crystal & symmetry & case & functional & remark & result \\
\hline
In$_2$Tl$_2$Al$_3$Sb$_7$ & R3m, No. 160 & - & SevenNet-0 (machine-learned potential) & - & mean atomic volume 34 A^3/atom \\
Cd$_3$HgS$_2$Se$_2$ & R3m, No. 160 & +0.8% equibiaxial strain in (11$\bar{2}$0) & PET-OMat-S (machine-learned potential) & - & total energy per atom referenced to zero strain 0.880 meV per atom; average in-plane stress (tensile positive) 0.618 GPa \\
Ti4Mo3 & C2/m & +3% biaxial strain in the (100) plane, other dimensions held & GGA-PBEsol & doubtful: the average over energy may be far from the value at the Fermi level itself, and can even change the other way & N(E) within ~0.2 eV of E$_F$ 1.390 states/eV per atom \\
GaSiO$_3$ & P$\bar{3}$1m, No. 162 & - & GGA-PBEsol & - & B$_0$ 150 GPa \\
Sr2ZnNSb & P21/m & - & SevenNet-0 (machine-learned potential) & - & Hill-averaged shear modulus G$_H$ 16.65 GPa; modulus of elasticity (Hill average) 43.60 GPa; ν$_H$ 0.309; polycrystalline P-wave velocity 3.505 km/s; polycrystalline transverse sound velocity 1.843 km/s; elastic Debye temperature θ$_D$ 208.5 K \\
Sr$_4$SiGe$_3$ & Cm, No. 8 & - & HSE06 hybrid DFT & - & N(E) within ~0.2 eV of E$_F$ 0.255 states/eV per atom \\
CrCo$_2$PdN & P4/mmm, No. 123 & - & r2SCAN meta-GGA & - & mass per unit volume 8.513 g/cc; mean nearest-neighbour (NN) spacing 2.069 Å; unit cell dimension a 3.797 Å; c-axis lattice parameter 3.927 Å; mean distance between the chromium site and the 2 closest atoms 1.964 Å \\
Nb$_2$WReS$_8$ & Pmm2, No. 25 & - & N12 & doubtful: it includes the strain energy of another functional's geometry & ΔE$_f$ -0.8 eV atom⁻¹ \\
Zn$_3$FeS$_4$ & I$\bar{4}$2m, No. 121 & - & MACE-MPA-0 (machine-learned potential) & - & lowest zone-center optical phonon frequency (negative if imaginary) 87.32 cm-1 \\
GaBN$_2$ & P$\bar{4}$m2, No. 115 & +2% [110] uniaxial strain & PET-MAD-S 1.6+D3(BJ) (machine-learned potential) & - & mean atomic volume 8 A^3/atom \\
VSiO2 & R-3m & - & r2SCAN meta-GGA & - & mean atomic volume 10 A^3/atom \\
In$_3$Al$_2$Sb$_3$As$_2$ & Cm, No. 8 & at a pressure of 1.5 GPa & GGA-PBEsol & - & mean atomic volume 29 A^3/atom \\
CdPbAs$_2$ & I$\bar{4}$2d, No. 122 & - & GGA-PBEsol & - & Hill-averaged shear modulus G$_H$ 18.93 GPa; modulus of elasticity (Hill average) 50.32 GPa; stiffness matrix element C11 64.17 GPa; stiffness matrix element C12 41.65 GPa; stiffness matrix element C13 41.11 GPa; stiffness matrix element C33 65.75 GPa \\
LiMnIrO$_6$ & P$\bar{3}$1m, No. 162 & - & r2SCAN meta-GGA & doubtful: the average over energy may be far from the value at the Fermi level itself, and can even change the other way & N(E) within ~0.4 eV of E$_F$ 0.539 states/eV per atom; spin polarisation near the Fermi level 43.16 % \\
BaZnO$_2$ & P3$_1$21, No. 152 & uniaxial ε_[0001] = +2%, ε$_⊥$ = 0 & HSE06 hybrid DFT & - & theoretical minimum direct band gap 3.860 eV; total energy per atom referenced to zero strain 2.422 meV per atom; uniaxial stress (tension positive) 2.516 GPa \\
CsLi$_3$Ta$_4$Se$_{12}$ & Im$\bar{3}$, No. 204 & - & MACE-MPA-0 (machine-learned potential) & - & B$_0$ 47 GPa \\
Ti6Al3C2N & P6322 & -0.75% biaxial strain in the (0001) plane & MGGAC & - & N(E) within ~0.4 eV of E$_F$ 0.389 states/eV per atom \\
Ga3PAsSb & P3m1 & - & GGA-PBEsol & - & ΔE$_f$ -0.2 eV atom⁻¹ \\
Bi2O2Se & I4/mmm & - & HSE06 hybrid DFT & - & E$_{onset}$ (α = 10 μm⁻¹) 2.318 eV; optical reflectivity at a wavelength of 589 nm 37.28 %; refractive index at a wavelength of 589 nm 4.135; imaginary refractive index (589 nm) 0.034; refractive index at a wavelength of 193 nm 1.564; imaginary refractive index (193 nm) 2.651 \\
K$_2$BaCd$_2$S$_4$ & C2/m, No. 12 & - & HSE06 hybrid DFT & - & conduction-band effective mass 0.32 mₑ \\
HfGeSi$_2$O$_8$ & Pm, No. 6 & - & GW (G₀W₀@r2SCAN) & - & theoretical minimum direct band gap 4.271 eV \\
ZnWO4 & P2/c & -1% biaxial strain in the (010) plane & GAM & - & theoretical band gap E$_g$ 3.1 eV \\
HfTiGe & P$\bar{6}$2m, No. 189 & - & r2SCAN meta-GGA & - & N(E) within ~0.2 eV of E$_F$ 0.475 states/eV per atom \\
CsIF & I4/mmm & - & GGA-PBEsol & - & ΔE$_f$ -1.9 eV atom⁻¹ \\
Sc$_8$Te$_3$Se$_9$ & C2, No. 5 & +1.5% equibiaxial strain in (010) & r2SCAN meta-GGA & - & total energy per atom referenced to zero strain 3.288 meV per atom; average in-plane stress (tensile positive) 1.412 GPa \\
BeFe2Si & Fm-3m & on the lattice of CoFe2Si & OFR2 & - & N(E) within ~0.2 eV of E$_F$ 0.955 states/eV per atom; average v$_F$ 3.236 10⁵ m/s; spin polarisation near the Fermi level -70.76 %; maximum local spin moment 0.683 μB \\
Cu2NiSn & P4/mmm & - & optB88-vdW & - & elastic Debye temperature θ$_D$ 299.0 K \\
Sc2GeTe4 & C2/m & - & HSE06 hybrid DFT & - & mean atomic volume 30 A^3/atom \\
VPO5 & P42/mbc & - & WC & doubtful & direction-averaged hole mass m$_h$ (harmonic mean) 6.022 mₑ \\
Hf2GaN & P63/mmc & - & GGA-PBEsol & without LO-TO splitting & highest optical phonon frequency at Γ 549 cm-1 \\
LaAlF$_6$ & Fm$\bar{3}$m, No. 225 & +1% [110] uniaxial strain & DFT-LDA & - & theoretical band gap E$_g$ 6.5 eV \\
CaInAsSe & R3m, No. 160 & - & SevenNet-0 (machine-learned potential) & - & B$_0$ 35 GPa \\